Calculated properties

C2H6Cd (P21/c); MS1; effective mass of electrons: 0.78 m_0